First-principles data

At the DFT (r2SCAN) level, PbMnBa (P4/nmm) shows an energy of the lowest non-ferromagnetic order relative to the ferromagnetic state of -137 meV per magnetic atom.
According to DFT (r2SCAN), CrCo₃AgSe₅ (R3m) has an energy of the lowest non-ferromagnetic order relative to the ferromagnetic state of -106 meV per magnetic atom.
According to DFT (r2SCAN), FeNpSi₂ (P2₁/m) has an energy of the lowest non-ferromagnetic order relative to the ferromagnetic state of -16 meV per magnetic atom.
At the r²SCAN+U level, BiNiF6 (R-3) shows an energy of the lowest non-ferromagnetic order relative to the ferromagnetic state of 25 meV per magnetic atom.
According to r²SCAN+U, Fe₅O₄F₄ (R3m) has an energy of the lowest non-ferromagnetic order relative to the ferromagnetic state of -110.3 meV per magnetic atom.
At the DFT (r2SCAN) level, Co₅Sc (F4̄3m) shows an energy of the lowest non-ferromagnetic order relative to the ferromagnetic state of 141 meV per magnetic atom.
At the DFT (r2SCAN) level, Al₆Ga₂Fe₄Gd (Immm) shows an energy of the lowest non-ferromagnetic order relative to the ferromagnetic state of -16 meV per magnetic atom.
At the r²SCAN+U level, Li3Ni2RuO6 (C2) shows an energy of the lowest non-ferromagnetic order relative to the ferromagnetic state of -36 meV per magnetic atom.
At the r²SCAN+U level, V₂FeNiLiO₈ (P1) shows an energy of the lowest non-ferromagnetic order relative to the ferromagnetic state of -7 meV per magnetic atom.
According to DFT (r2SCAN), Ir₂RhMnSi₂ (Pm) has an energy of the lowest non-ferromagnetic order relative to the ferromagnetic state of -25 meV per magnetic atom.
According to DFT (r2SCAN), Mn₂LiGe₂ (I4/mmm) has an energy of the lowest non-ferromagnetic order relative to the ferromagnetic state of -188.3 meV per magnetic atom.
According to DFT (r2SCAN), Pt₄Co₅Lu (I4/mmm) (remark: the magnetic order is undecided) has an energy of the lowest non-ferromagnetic order relative to the ferromagnetic state of 1 meV per magnetic atom.